According to MACE-MPA-0 (machine-learned potential), InAl2 [I4/mmm] has an average volume per atom of 19.9 Å³/atom.

According to OFR2, AgCO3 [R-3c] (+1% biaxial strain in the (0001) plane) has an average volume per atom of 11.3 Å³/atom.